Relaxed structures from a DFT study of an Al vacancy near the interface of Si3N4 on the polar faces of Al0.25Ga0.75N

They can include metastable forms and reference structures, such as a clean host or a free molecule. Learned potentials proposed many of the starting structures, and made any amorphous part.

A periodic cell (Al19Ga55H21N146Si50, charge +4, net moment 1 μB), relaxed in HSE06:
291
Lattice="11.4786 0 0 -0.4415 11.4701 0 -0.3003 -0.2072 23.7841" pbc="T T T"
H 7.34 10.239 0.031
N 10.185 1.217 0.475
N 0.026 6.64 0.53
N 9.169 4.422 0.677
N 3.822 2.739 0.825
N 0.742 3.54 0.833
N 6.08 5.05 0.768
N 2.103 8.904 0.809
N 10.546 9.69 0.8
N 4.299 11.087 0.787
N 6.989 2.011 0.852
N 8.29 7.388 0.93
N 5.25 8.047 0.918
N 1.615 0.436 0.985
N 7.471 10.414 1.019
N 3.104 5.823 1.05
Ga 8.761 2.519 1.204
Ga 6.563 0.284 1.324
Ga 3.341 0.933 1.345
Al 0.379 1.71 1.331
Ga 1.757 7.053 1.336
Ga 10.131 7.864 1.3
Al 9.252 10.988 1.29
Ga 5.67 3.227 1.369
Ga 2.555 4.099 1.44
Ga 10.943 4.89 1.371
Ga 7.829 5.58 1.422
Ga 3.881 9.301 1.404
Al 0.813 10.196 1.367
Al 4.779 6.284 1.465
Ga 6.982 8.632 1.565
N 8.791 2.533 3.244
N 9.226 10.952 3.227
N 0.344 1.779 3.264
N 10.959 4.859 3.299
N 1.714 7.123 3.348
N 10.092 7.853 3.284
N 0.838 10.095 3.287
N 6.535 0.215 3.383
N 3.475 0.981 3.385
N 5.65 3.354 3.358
N 2.568 4.065 3.408
N 7.819 5.562 3.363
N 4.832 6.389 3.429
N 3.869 9.333 3.404
N 6.926 8.631 3.498
Ga 4.33 11.148 3.621
Ga 1.652 0.457 3.833
Ga 10.088 1.261 3.909
Ga 7.001 2.055 3.857
Ga 0.792 3.54 3.939
Ga 9.201 4.305 3.919
Al 3.034 5.851 3.863
Al 2.095 8.862 3.904
Ga 10.535 9.65 3.894
Ga 7.478 10.442 3.932
Ga 3.903 2.791 3.951
Al 6.09 5.087 3.972
Ga -0.046 6.614 3.966
Ga 8.334 7.342 3.953
Al 5.19 8.139 4.033
N 3.012 5.87 5.836
N 1.883 8.782 5.787
N 1.664 0.463 5.855
N 10.083 1.236 5.879
N 7 1.995 5.866
N 3.908 2.778 5.911
N 0.781 3.55 5.91
N 9.256 4.321 5.883
N 6.105 5.074 5.867
N -0.037 6.543 5.933
N 8.354 7.354 5.901
N 10.54 9.645 5.864
N 7.48 10.452 5.903
N 5.152 8.252 6.037
Ga 8.802 2.557 6.502
Ga 5.683 3.279 6.539
Ga 2.549 4.105 6.515
Al 10.98 4.799 6.514
Ga 7.884 5.56 6.503
Al 1.699 7.042 6.491
Ga 10.141 7.864 6.529
Ga 7.127 8.662 6.543
Ga 9.289 10.923 6.541
Al 6.95 0.338 6.621
Ga 3.16 1.239 6.645
Ga 0.329 1.774 6.55
Ga 4.755 6.282 6.564
Ga 0.801 10.173 6.551
N 4.555 9.331 6.688
N 4.402 9.293 7.935
N 6.58 0.218 8.405
N 8.772 2.489 8.438
N 11.008 4.764 8.407
N 7.847 5.536 8.433
N 1.76 7.081 8.378
N 7.037 8.606 8.449
N 3.43 0.983 8.491
N 0.434 1.685 8.51
N 5.649 3.261 8.482
N 2.624 3.995 8.47
N 4.847 6.253 8.487
N 10.149 7.902 8.471
N 0.853 10.184 8.511
N 9.226 10.917 8.484
Ga 9.218 4.294 9.049
Ga -0.053 6.545 9.045
Ga 8.382 7.313 9.045
Al 5.377 7.951 9.026
Ga 4.361 11.174 8.991
Ga 10.101 1.235 9.133
Ga 7.011 2.026 9.131
Al 3.925 2.781 9.133
Al 6.145 4.991 9.081
Ga 3.041 5.786 9.137
Ga 7.474 10.384 9.135
Al 1.701 0.437 9.202
Ga 0.855 3.5 9.155
Ga 1.835 8.75 9.247
Ga 10.52 9.688 9.235
N 8.36 7.361 10.931
N 5.218 8.07 10.866
N 4.282 10.994 10.896
N 3.917 2.737 11.003
N 9.209 4.297 10.954
N 6.143 4.973 10.956
N 0.001 6.622 10.951
N 1.686 0.425 11.079
N 10.075 1.28 11.056
N 7.046 1.964 11.063
N 0.831 3.476 11.131
N 2.977 5.817 11.052
N 2.179 8.784 11.087
N 7.444 10.398 11.056
N 10.564 9.742 11.22
Ga 6.473 0.152 11.598
Al 8.8 2.569 11.604
Ga 10.976 4.842 11.566
Ga 7.874 5.6 11.616
Ga 4.798 6.242 11.582
Ga 10.111 7.879 11.637
Ga 7.002 8.577 11.582
Al 3.947 9.236 11.6
Ga 3.475 0.934 11.688
Al 0.358 1.691 11.671
Ga 5.678 3.208 11.681
Al 1.678 7.019 11.73
Ga 2.61 4.027 11.822
Ga 9.137 11.026 11.821
Ga 0.933 10.119 11.944
H 3.655 1.006 13.248
H 0.251 1.446 13.235
N 6.091 0.025 13.414
N 8.951 2.939 13.392
N 6.977 8.261 13.445
N 10.803 5.189 13.47
N 8.083 5.758 13.508
N 5.016 6.096 13.459
N 9.992 7.804 13.508
N 4.058 8.682 13.529
N 1.388 7.154 13.562
N 5.576 3.128 13.738
N 2.951 4.278 13.669
N 9.036 -0.016 13.805
N 1.571 9.83 13.813
H -0.017 4.523 13.912
H 4.264 9.612 13.93
H 6.544 3.386 13.962
Si 9.156 4.557 13.958
Si 8.395 7.402 14.029
Si -0.218 6.832 14.146
Si 5.489 7.606 14.057
Si 4.55 4.649 14.24
H 0.462 2.634 14.341
Si 2.385 8.342 14.331
H 9.33 10.969 14.381
Si 5.636 1.349 14.489
Si 6.961 11.177 14.486
Si 8.858 1.721 14.583
N 0.556 3.393 15.019
N 7.28 1.372 15.146
Si 2.175 3.907 15.148
Si 0.901 10.61 15.121
N 1.538 0.81 15.382
N 10.677 10.657 15.527
N 9.203 4.306 15.617
N 3.381 2.75 15.711
N 8.459 7.855 15.72
N 4.67 0.481 15.768
N 10.113 1.836 15.77
N 5.686 7.659 15.756
N 6.585 10.176 15.784
N -0.392 6.786 15.88
N 4.704 4.844 15.958
N 2.814 8.055 16.002
Si -0.086 0.809 16.148
Si 10.622 3.458 16.05
Si 3.032 1.191 16.154
H 9.024 5.088 16.232
N 1.945 5.262 16.26
Si 7.032 8.591 16.305
N 1.281 10.016 16.743
Si 9.799 7.583 16.763
Si 4.373 7.938 16.756
Si 5.272 10.87 16.785
Si 4.536 3.354 16.859
H 6.425 2.072 16.951
Si 0.489 5.752 17.025
Si 3.436 5.405 17.069
Si -0.37 10.196 17.151
N 4.24 9.585 17.381
N 11.07 4.221 17.485
Si 2.509 9.173 17.456
N 5.689 2.368 17.594
H 6.8 6.06 17.715
N 2.598 1.366 17.797
N 10.292 8.918 17.793
N -0.14 0.314 17.862
N 6.839 0.126 18.035
N 9.394 6.435 17.954
N 4.048 6.717 17.959
N 7.073 8.776 18.014
N 3.495 4.016 18.071
H 2.034 0.631 18.196
N 0.597 6.757 18.45
H 8.742 2.157 18.526
Si 7.924 6.003 18.665
Si 7.365 10.369 18.736
Si 2.667 2.743 18.804
Si 10.06 3.901 18.923
Si 5.909 1.284 19.019
N 9.648 2.218 18.98
N 8.353 4.441 19.217
Si 10.56 6.526 19.238
N 2.108 8.86 19.189
Si 10.358 0.691 19.267
N 8.972 10.681 19.355
Si 10.102 9.308 19.491
Si 6.492 8.134 19.575
Si 4.265 6.295 19.681
N 4.979 -0.051 19.829
N 1.291 3.044 19.829
Si 1.6 7.28 19.789
N 3.791 2.316 20.009
N 5.419 4.923 20.047
N 10.927 4.995 19.95
N 2.558 5.875 20.133
N 7.488 6.875 20.116
N 4.885 7.941 20.13
N 6.388 2.493 20.24
N 9.888 7.789 20.182
N 6.632 9.765 20.178
Si 7.097 4.065 20.297
N 2.134 0.33 20.367
N -0.033 9.901 20.444
Si 1.708 10.075 20.424
Si 1.128 4.676 20.465
Si 4.888 3.383 20.614
Si 3.764 0.748 20.658
Si 4.778 9.746 20.653
Si 1.123 1.613 20.9
N 10.984 0.95 20.997
H -0.391 10.711 20.96
Si 8.678 7.396 21.325
N 0.692 7.383 21.409
H 0.143 8.242 21.351
N 3.132 9.895 21.531
Si 7.256 10.106 21.767
N 8.364 0.294 22.011
N 7.335 4.336 22.044
H 7.543 0.883 22.171
N 0.777 4.846 22.19
N 9.532 6.048 22.225
N 8.19 8.759 22.207
Si 9.802 1.273 22.337
N 4.503 3.665 22.278
N 5.528 10.159 22.274
N 4.051 0.952 22.351
N 1.654 2.305 22.402
N 10.096 3.05 22.386
H 5.454 6.176 22.408
Si -0.181 6.251 22.465
Si 8.948 4.425 22.675
Si 5.755 4.779 22.775
Si 4.042 10.835 22.783
Si 3.408 2.44 22.869
Si 0.357 3.365 22.88
H 1.86 8.672 23.57
H 10.167 9.454 23.562
H 7.926 7.367 23.705
H 5.013 7.872 23.682

A periodic cell (Al19Ga55H21N146Si50, charge +1, net moment 4 μB), relaxed in HSE06:
291
Lattice="11.4786 0 0 -0.4415 11.4701 0 -0.3003 -0.2072 23.7841" pbc="T T T"
N 10.195 1.209 0.46
N 0.034 6.635 0.515
N 9.172 4.412 0.663
N 6.09 5.03 0.746
N 6.991 1.989 0.789
N 3.829 2.721 0.815
N 0.747 3.528 0.821
N 2.123 8.905 0.829
N 10.555 9.686 0.8
N 4.303 11.081 0.76
N 1.631 0.427 0.938
N 3.098 5.806 0.942
N 8.307 7.372 0.898
N 5.241 8.048 0.902
N 7.472 10.431 0.984
Ga 8.745 2.504 1.219
Al 0.398 1.689 1.336
Ga 1.78 7.047 1.332
Ga 10.14 7.862 1.31
Al 9.25 10.98 1.296
Ga 6.54 0.282 1.393
Ga 3.358 0.904 1.404
Ga 5.684 3.197 1.374
Ga 2.572 4.094 1.435
Ga 10.948 4.877 1.373
Ga 7.832 5.575 1.422
Al 4.765 6.264 1.417
Al 0.827 10.198 1.381
Ga 6.999 8.64 1.502
Ga 3.899 9.336 1.471
N 8.791 2.521 3.235
N 9.225 10.944 3.219
N 6.529 0.207 3.345
N 0.353 1.762 3.256
N 5.658 3.322 3.34
N 10.96 4.849 3.29
N 4.821 6.323 3.34
N 1.727 7.106 3.332
N 10.103 7.846 3.276
N 0.848 10.088 3.29
N 3.485 0.96 3.357
N 2.57 4.057 3.386
N 7.822 5.553 3.351
N 6.956 8.622 3.414
N 3.891 9.322 3.429
Ga 1.679 0.453 3.885
Ga 10.094 1.249 3.921
Ga 7 2.019 3.899
Ga 0.798 3.526 3.943
Ga 9.199 4.291 3.929
Al 3.037 5.83 3.886
Al 5.224 8.072 3.93
Al 2.117 8.852 3.912
Ga 10.54 9.653 3.906
Ga 7.453 10.439 3.941
Ga 3.899 2.76 3.964
Al 6.087 5.056 3.952
Ga -0.038 6.607 3.967
Ga 8.332 7.346 3.953
Ga 4.341 11.146 3.975
N 6.111 5.031 5.843
N 2.996 5.847 5.829
N 5.404 7.929 5.797
N 1.867 8.777 5.791
N 4.879 -0.039 5.891
N 1.684 0.471 5.873
N 10.095 1.234 5.879
N 7.008 1.98 5.88
N 3.889 2.776 5.912
N 0.77 3.549 5.904
N 9.25 4.307 5.883
N -0.045 6.544 5.924
N 8.352 7.359 5.896
N 10.518 9.658 5.864
N 7.428 10.461 5.905
Al 6.627 0.253 6.545
Ga 0.373 1.751 6.546
Ga 8.775 2.517 6.501
Ga 5.671 3.251 6.521
Ga 2.556 4.056 6.511
Al 10.972 4.795 6.511
Ga 7.874 5.56 6.484
Ga 4.757 6.259 6.529
Al 1.695 7.032 6.502
Ga 10.124 7.875 6.522
Ga 7.04 8.665 6.519
Ga 9.214 10.93 6.535
Ga 3.4 1.02 6.572
Ga 0.786 10.194 6.561
N 6.553 0.222 8.431
N 8.762 2.506 8.443
N 10.992 4.79 8.407
N 7.828 5.554 8.421
N 1.73 7.093 8.377
N 6.96 8.629 8.446
N 3.413 1.015 8.52
N 0.416 1.703 8.515
N 5.632 3.28 8.479
N 2.609 4.015 8.472
N 4.827 6.304 8.471
N 10.113 7.914 8.463
N 0.839 10.199 8.516
N 9.21 10.918 8.486
N 3.933 9.336 8.67
Ga 9.201 4.312 9.025
Ga -0.045 6.596 9.026
Ga 8.329 7.352 9.016
Al 5.274 8.045 9.046
Ga 10.088 1.239 9.107
Ga 6.991 2.013 9.094
Al 3.896 2.773 9.105
Ga 0.841 3.517 9.129
Al 6.115 5.022 9.051
Ga 3.02 5.813 9.103
Ga 2.102 8.848 9.128
Ga 7.434 10.411 9.099
Ga 4.325 11.196 9.061
Al 1.71 0.46 9.175
Ga 10.549 9.696 9.197
N 9.196 4.313 10.945
N 6.13 4.995 10.94
N -0.018 6.638 10.944
N 8.346 7.379 10.918
N 5.221 8.074 10.922
N 10.067 1.295 11.046
N 3.903 2.766 10.998
N 2.965 5.841 11.039
N 4.268 11.05 11.001
N 1.682 0.449 11.085
N 7.039 1.982 11.056
N 0.82 3.496 11.121
N 2.166 8.803 11.084
N 7.432 10.411 11.051
N 10.554 9.755 11.207
Ga 10.967 4.863 11.529
Ga 6.472 0.172 11.597
Al 0.35 1.708 11.646
Al 8.788 2.581 11.576
Ga 5.668 3.226 11.636
Ga 7.862 5.618 11.583
Ga 4.784 6.259 11.567
Ga 10.1 7.897 11.606
Ga 6.993 8.595 11.573
Al 3.925 9.258 11.595
Ga 3.465 0.97 11.709
Al 1.665 7.065 11.685
Ga 2.602 4.055 11.788
Ga 9.132 11.031 11.768
Ga 0.936 10.118 11.881
H 0.234 1.501 13.221
H 3.678 1.11 13.283
N 6.097 0.033 13.423
N 8.943 2.946 13.378
N 10.796 5.197 13.45
N 6.977 8.273 13.45
N 8.077 5.766 13.492
N 5.013 6.099 13.455
N 1.386 7.154 13.547
N 9.987 7.81 13.492
N 4.053 8.686 13.544
N 5.574 3.137 13.73
N 2.95 4.28 13.656
N 9.025 0.003 13.802
N 1.569 9.832 13.809
H 6.544 3.394 13.944
H -0.019 4.532 13.877
Si 9.153 4.564 13.929
H 4.259 9.617 13.939
Si 8.392 7.407 14.008
Si 5.485 7.612 14.041
Si -0.22 6.838 14.116
Si 4.55 4.65 14.219
H 0.455 2.647 14.308
Si 2.379 8.346 14.313
H 9.322 10.983 14.36
Si 5.622 1.358 14.466
Si 6.959 11.194 14.487
Si 8.848 1.729 14.565
N 0.556 3.393 15.004
Si 2.175 3.909 15.124
Si 0.899 10.608 15.107
N 7.271 1.39 15.15
N 1.531 0.809 15.372
N 10.675 10.657 15.523
N 9.205 4.315 15.594
N 3.373 2.748 15.701
N 5.684 7.658 15.748
N 8.459 7.854 15.71
N 4.664 0.481 15.765
N 10.106 1.841 15.76
N 6.586 10.181 15.781
N 4.7 4.841 15.946
N -0.391 6.789 15.862
Si 10.62 3.462 16.023
N 2.806 8.052 15.999
Si -0.092 0.812 16.131
Si 3.027 1.188 16.138
H 9.038 5.103 16.204
N 1.944 5.259 16.247
Si 7.031 8.592 16.286
Si 9.802 7.584 16.744
Si 4.369 7.936 16.742
N 1.281 10.024 16.74
Si 4.532 3.351 16.841
Si 5.268 10.871 16.773
H 6.418 2.068 16.928
Si 0.488 5.754 17.002
Si 3.435 5.401 17.052
Si -0.369 10.202 17.143
Si 2.506 9.167 17.441
N 4.239 9.583 17.37
N 11.068 4.219 17.463
N 5.687 2.366 17.577
H 6.808 6.055 17.689
N 2.59 1.363 17.781
N 10.295 8.918 17.78
N -0.144 0.317 17.852
N 9.399 6.434 17.937
N 4.048 6.711 17.946
N 6.841 0.126 18.025
N 7.077 8.774 17.999
N 3.492 4.013 18.056
H 2.03 0.627 18.183
N 0.601 6.753 18.432
H 8.741 2.15 18.52
Si 7.928 5.998 18.643
Si 7.365 10.366 18.722
Si 2.67 2.737 18.789
Si 10.061 3.896 18.9
Si 5.902 1.284 19.004
N 9.65 2.215 18.969
N 8.354 4.435 19.192
Si 10.566 6.519 19.22
N 2.108 8.851 19.176
Si 10.361 0.689 19.265
N 8.973 10.678 19.344
Si 10.105 9.303 19.479
Si 6.497 8.13 19.56
Si 4.27 6.286 19.665
N 4.978 -0.06 19.805
N 1.298 3.036 19.816
Si 1.601 7.271 19.777
N 10.931 4.986 19.926
N 3.81 2.301 19.974
N 5.422 4.913 20.021
N 2.56 5.867 20.118
N 7.494 6.867 20.093
N 4.891 7.932 20.113
N 6.394 2.489 20.218
N 9.894 7.781 20.162
N 6.636 9.758 20.161
Si 7.102 4.059 20.282
N 2.136 0.324 20.35
N -0.029 9.895 20.43
Si 1.715 10.068 20.414
Si 1.126 4.665 20.457
Si 3.768 0.738 20.644
Si 4.892 3.374 20.6
Si 4.781 9.744 20.642
Si 1.126 1.604 20.893
H -0.386 10.707 20.945
N 10.987 0.94 20.988
Si 8.687 7.38 21.307
H 0.147 8.229 21.339
N 0.693 7.369 21.39
N 3.138 9.892 21.512
Si 7.261 10.095 21.754
N 8.372 0.28 22.005
N 7.345 4.327 22.021
N 0.772 4.834 22.172
N 9.539 6.034 22.201
N 8.198 8.747 22.169
N 5.53 10.152 22.247
H 7.563 0.836 22.299
N 4.063 0.945 22.324
N 4.505 3.65 22.256
Si 9.809 1.26 22.355
N 1.663 2.301 22.384
N 10.104 3.039 22.369
H 5.46 6.148 22.384
Si -0.175 6.242 22.471
Si 8.954 4.409 22.671
Si 5.762 4.755 22.771
Si 4.049 10.831 22.788
Si 3.417 2.42 22.876
Si 0.364 3.354 22.878
H 1.902 8.691 23.592
H 10.187 9.455 23.562
H 7.96 7.321 23.671
H 4.963 7.901 23.666
H 6.996 10.132 23.78

A periodic cell (Al19Ga55H21N146Si50, charge +1, net moment 2 μB), relaxed in HSE06:
291
Lattice="11.4786 0 0 -0.4415 11.4701 0 -0.3003 -0.2072 23.7841" pbc="T T T"
N 10.195 1.208 0.46
N 0.035 6.635 0.515
N 9.172 4.412 0.663
N 6.09 5.03 0.747
N 6.991 1.989 0.79
N 3.829 2.721 0.815
N 0.748 3.528 0.821
N 2.122 8.905 0.83
N 10.555 9.686 0.801
N 4.303 11.08 0.761
N 1.631 0.426 0.939
N 3.098 5.806 0.944
N 8.307 7.372 0.899
N 5.241 8.048 0.903
N 7.471 10.431 0.986
Ga 8.745 2.504 1.22
Al 0.398 1.688 1.336
Ga 1.781 7.047 1.333
Ga 10.14 7.862 1.31
Al 9.25 10.979 1.297
Ga 6.54 0.282 1.395
Ga 3.358 0.904 1.405
Ga 5.684 3.197 1.375
Ga 2.572 4.094 1.435
Ga 10.948 4.877 1.373
Ga 7.832 5.575 1.423
Al 4.765 6.264 1.419
Al 0.827 10.198 1.383
Ga 6.998 8.639 1.504
Ga 3.899 9.336 1.471
N 8.791 2.521 3.236
N 9.225 10.944 3.219
N 6.528 0.207 3.347
N 0.353 1.762 3.257
N 5.658 3.322 3.341
N 10.96 4.849 3.29
N 4.821 6.324 3.343
N 1.727 7.107 3.333
N 10.103 7.846 3.277
N 0.849 10.088 3.292
N 3.485 0.96 3.358
N 2.57 4.057 3.387
N 7.822 5.553 3.351
N 6.955 8.622 3.417
N 3.891 9.322 3.429
Ga 1.679 0.453 3.886
Ga 10.094 1.249 3.921
Ga 7 2.019 3.899
Ga 0.798 3.526 3.943
Ga 9.2 4.291 3.93
Al 3.037 5.83 3.887
Al 5.223 8.073 3.934
Al 2.118 8.852 3.914
Ga 10.54 9.653 3.907
Ga 7.453 10.439 3.942
Ga 3.9 2.76 3.964
Al 6.087 5.056 3.953
Ga -0.038 6.607 3.968
Ga 8.332 7.346 3.954
Ga 4.34 11.145 3.977
N 6.111 5.031 5.844
N 2.996 5.846 5.83
N 5.401 7.933 5.803
N 1.871 8.778 5.795
N 4.878 -0.044 5.895
N 1.684 0.471 5.874
N 10.095 1.234 5.88
N 7.008 1.979 5.881
N 3.889 2.775 5.913
N 0.77 3.549 5.904
N 9.25 4.307 5.884
N -0.044 6.544 5.924
N 8.352 7.359 5.897
N 10.52 9.658 5.865
N 7.429 10.461 5.905
Al 6.627 0.252 6.546
Ga 0.373 1.751 6.546
Ga 8.775 2.516 6.501
Ga 5.672 3.251 6.521
Ga 2.556 4.055 6.512
Al 10.972 4.795 6.512
Ga 7.875 5.56 6.485
Ga 4.757 6.258 6.529
Al 1.697 7.031 6.503
Ga 10.125 7.875 6.522
Ga 7.041 8.665 6.52
Ga 9.215 10.93 6.535
Ga 3.4 1.019 6.573
Ga 0.786 10.194 6.561
N 6.553 0.222 8.432
N 8.762 2.506 8.443
N 10.992 4.79 8.408
N 7.828 5.554 8.421
N 1.73 7.092 8.377
N 6.962 8.629 8.446
N 3.414 1.015 8.521
N 0.417 1.703 8.516
N 5.632 3.28 8.479
N 2.609 4.014 8.472
N 4.827 6.303 8.47
N 10.114 7.913 8.464
N 0.839 10.199 8.516
N 9.211 10.918 8.486
N 3.934 9.337 8.653
Ga 9.202 4.312 9.025
Ga -0.045 6.596 9.027
Ga 8.33 7.351 9.016
Al 5.274 8.045 9.04
Ga 10.088 1.239 9.107
Ga 6.991 2.012 9.095
Al 3.897 2.774 9.105
Ga 0.841 3.517 9.13
Al 6.116 5.022 9.051
Ga 3.02 5.813 9.103
Ga 2.103 8.848 9.124
Ga 7.435 10.411 9.1
Ga 4.326 11.197 9.06
Al 1.71 0.46 9.175
Ga 10.549 9.696 9.197
N 9.196 4.313 10.945
N 6.13 4.996 10.94
N -0.018 6.639 10.944
N 8.346 7.379 10.918
N 5.22 8.076 10.918
N 10.067 1.295 11.046
N 3.903 2.766 10.998
N 2.965 5.841 11.039
N 4.268 11.049 10.998
N 1.682 0.45 11.086
N 7.039 1.982 11.056
N 0.82 3.496 11.122
N 2.168 8.803 11.08
N 7.433 10.411 11.051
N 10.555 9.755 11.207
Ga 10.967 4.863 11.529
Ga 6.472 0.172 11.597
Al 0.35 1.709 11.647
Al 8.789 2.581 11.576
Ga 5.669 3.226 11.637
Ga 7.863 5.618 11.583
Ga 4.784 6.26 11.566
Ga 10.1 7.898 11.606
Ga 6.993 8.595 11.571
Al 3.926 9.259 11.595
Ga 3.466 0.97 11.708
Al 1.665 7.065 11.683
Ga 2.602 4.055 11.787
Ga 9.133 11.031 11.768
Ga 0.937 10.118 11.88
H 0.233 1.5 13.222
H 3.68 1.109 13.282
N 6.097 0.032 13.422
N 8.944 2.946 13.378
N 6.976 8.273 13.448
N 10.796 5.198 13.45
N 8.077 5.766 13.492
N 5.012 6.1 13.454
N 1.386 7.156 13.546
N 9.986 7.811 13.492
N 4.053 8.686 13.543
N 5.574 3.138 13.73
N 2.95 4.28 13.656
N 9.025 0.003 13.802
N 1.57 9.832 13.808
H 6.543 3.395 13.944
H -0.019 4.533 13.878
Si 9.153 4.564 13.93
H 4.259 9.617 13.937
Si 8.392 7.407 14.008
Si 5.485 7.612 14.04
Si -0.22 6.838 14.115
Si 4.549 4.651 14.218
H 0.454 2.648 14.305
Si 2.379 8.346 14.312
H 9.322 10.983 14.36
Si 5.621 1.358 14.465
Si 6.959 11.194 14.486
Si 8.848 1.728 14.565
N 0.556 3.393 15.003
N 7.271 1.39 15.149
Si 2.174 3.908 15.124
Si 0.899 10.608 15.106
N 1.531 0.809 15.372
N 10.675 10.657 15.522
N 9.204 4.315 15.594
N 3.373 2.748 15.701
N 5.684 7.658 15.748
N 8.459 7.855 15.709
N 4.664 0.481 15.764
N 10.107 1.841 15.759
N 6.586 10.181 15.78
N 4.7 4.841 15.945
N -0.391 6.789 15.862
Si 10.62 3.462 16.023
N 2.806 8.052 15.998
Si -0.092 0.812 16.131
Si 3.027 1.188 16.138
H 9.037 5.102 16.205
N 1.943 5.259 16.247
Si 7.031 8.592 16.286
Si 9.802 7.584 16.744
Si 4.369 7.936 16.741
N 1.281 10.024 16.739
Si 4.532 3.351 16.841
Si 5.268 10.871 16.773
H 6.417 2.067 16.927
Si 0.488 5.754 17.002
Si 3.435 5.401 17.052
Si -0.369 10.202 17.142
Si 2.506 9.167 17.44
N 4.238 9.583 17.369
N 11.068 4.218 17.463
N 5.687 2.367 17.576
H 6.807 6.056 17.689
N 2.59 1.363 17.781
N 10.295 8.918 17.78
N -0.145 0.317 17.852
N 9.399 6.434 17.936
N 4.048 6.711 17.945
N 6.84 0.126 18.024
N 7.076 8.774 17.998
N 3.492 4.013 18.056
H 2.03 0.628 18.183
N 0.6 6.752 18.432
H 8.74 2.15 18.522
Si 7.928 5.998 18.643
Si 7.365 10.366 18.722
Si 2.67 2.737 18.789
Si 10.06 3.896 18.9
Si 5.902 1.285 19.003
N 9.649 2.215 18.969
N 8.354 4.435 19.191
Si 10.566 6.519 19.22
N 2.107 8.851 19.176
Si 10.361 0.689 19.264
N 8.973 10.678 19.344
Si 10.105 9.303 19.479
Si 6.497 8.13 19.559
Si 4.269 6.286 19.664
N 4.978 -0.06 19.805
N 1.298 3.037 19.816
Si 1.6 7.271 19.777
N 10.93 4.986 19.926
N 3.81 2.301 19.974
N 5.421 4.913 20.021
N 2.56 5.867 20.118
N 7.493 6.867 20.092
N 4.891 7.932 20.113
N 6.394 2.489 20.218
N 9.893 7.781 20.161
N 6.636 9.758 20.161
N 2.136 0.324 20.35
Si 7.102 4.059 20.282
N -0.029 9.894 20.43
Si 1.715 10.068 20.414
Si 1.126 4.665 20.456
Si 3.768 0.738 20.644
Si 4.892 3.373 20.6
Si 4.781 9.744 20.642
Si 1.126 1.605 20.893
H -0.387 10.707 20.945
N 10.987 0.94 20.987
Si 8.687 7.38 21.307
H 0.147 8.229 21.338
N 0.693 7.369 21.39
N 3.137 9.892 21.511
Si 7.261 10.095 21.755
N 8.372 0.28 22.006
N 7.344 4.327 22.022
N 0.772 4.834 22.172
N 9.539 6.034 22.201
N 8.197 8.746 22.169
N 5.53 10.152 22.247
H 7.562 0.836 22.297
N 4.063 0.944 22.324
N 4.505 3.649 22.257
Si 9.808 1.26 22.355
N 1.663 2.301 22.384
N 10.104 3.039 22.37
H 5.46 6.148 22.384
Si -0.175 6.242 22.471
Si 8.954 4.41 22.671
Si 5.761 4.755 22.772
Si 4.049 10.831 22.788
Si 3.417 2.419 22.876
Si 0.364 3.354 22.878
H 1.901 8.691 23.593
H 10.189 9.456 23.563
H 7.96 7.322 23.672
H 4.963 7.899 23.667
H 6.995 10.132 23.781
